Simulation summary

1. amorphous phase of In-Ga-Zn-O with 1:4:1 cation stoichiometry, Ga atom (bonded to 4 O; 2.86 Å from the defect) at interstitial H (charge -1; as H on metal; nearest metals Ga at 1.7 Å, Ga at 1.8 Å, Ga at 2.7 Å, Ga at 2.9 Å and Zn at 3.2 Å): r²SCAN (remark: not checked against measurements; a learned potential made the glass; usually not the lowest form at this charge; without the cell's charged background, about 0.2 eV higher per unit of positive charge; with the core hole its sign may differ) initial-state Ga 1s core-level binding energy shift relative to the Ga average in the defect-free film 0.03 eV, initial-state gallium 1s core-electron binding energy minus that of the same atom without the defect -0.07 eV
2. amorphous phase of In-Ga-Zn-O with 10:1:1 cation stoichiometry, In atom (bonded to 5 O; to 6 O without the defect; 2.13 Å from the defect) at an O vacancy (charge +2; the missing O was bonded to 4 In; nearest metals In at 2.1 Å, In at 2.2 Å, In at 2.5 Å, In at 2.6 Å and Zn at 3.4 Å): r²SCAN (remark: not checked against measurements; a learned potential made the glass; without the cell's charged background, about 0.2 eV higher per unit of positive charge; with the core hole its sign may differ) initial-state In 1s core-level binding energy shift relative to the In average in the defect-free film 0.11 eV, initial-state indium 1s core-electron binding energy minus that of the same atom without the defect 0.30 eV